Crystal & Symmetry & Case & Theory & Remark & Result \\
\hline
corundum-type V2O3 & R-3c & (11-20) surface, 4.8 Å film & DFT-HSE06 & - & ionisation energy 4.6 eV \\
Sc2HfZr4Ti & P4/mmm & - & DFT-r2SCAN & - & unit-cell edge length a 4.506 Å; cell parameter along the c axis 8.878 Å \\
ZrMoN & P4/nmm & (110) surface, 9.0 Å film & DFT-HSE06 & - & density of states within about 0.2 eV of the Fermi energy 0.272 states/eV per atom \\
Hf2FeCu(110) surface & Fm-3m & 6.7 Å film & DFT-r2SCAN & - & net magnetic moment μ 0.1 μB/atom \\
TaCrGaC & P-3m1 & - & DFT-r2SCAN & - & atomic volume 13 Å³ per atom \\
MgBeSi2As4 & I-4 & neutral Mg on the Be site (Mg_{Be}), 64-atom cell, from the pure elements & DFT-PBEsol & - & formation enthalpy -0.4 eV \\
Ag2SiSe3 & Cmc21 & (100) surface, 6.0 Å film & HLE16 & - & ionisation energy 6.8 eV \\
Cs3Cl2Br & P-3m1 & (11-20) surface, 9.9 Å film & DFT-r2SCAN & - & electron affinity χ 0.9 eV \\
ZrPtIn2 & P4/mmm & - & r2SCAN+SOC & - & density of states within about 0.4 eV of the Fermi energy 0.427 states/eV per atom \\
Pb2CN2Br2 & C2/m & - & DFT-r2SCAN & - & average distance between Br and its 14 nearest neighbours 3.580 Å \\
SrLaIr2Ga2 & P-3m1 & Ru substituting for Ir, 1 in 8 & DFT-PBEsol & - & substitutional energy 1.0 eV \\
Nb2Ir2In(100) surface & P4/mbm & 11.5 Å film & rev-vdW-DF2 & doubtful: it includes the strain energy of another functional's geometry & specific surface energy 2.5 J/m² \\